| compound | symmetry | system | functional | mean atomic volume [A^3/atom] |
|---|---|---|---|---|
| SrBeSbH | P3m1 | -1.5% uniaxial strain parallel to [0001] | DFT (r2SCAN) | 19.0 |
| Li2TiSe3 | Imm2 | - | MS2 | 24.3 |
| Cd4STe3 | C2/m | - | DFT (r2SCAN) | 26.3 |
| HfPtCuIn | F-43m | - | DFT (LDA) | 16.2 |